Nb2CSb [R-3m]
functional: DFT-PBEsol
density of states within about 0.2 eV of the Fermi energy: 0.684 states/eV per atom
average electron speed at the Fermi level: 4.304 10⁵ m/s
Hill-averaged shear modulus G_H: 51.36 GPa
Young's modulus (Voigt–Reuss–Hill average): 140.6 GPa
c11: 260.2 GPa
c12: 127.3 GPa

Ta3Sn [P4/mmm], As-for-Sn substitution (As_Sn), substitution level 1/8
functional: DFT-PBEsol
ΔE_sub: -0.1 eV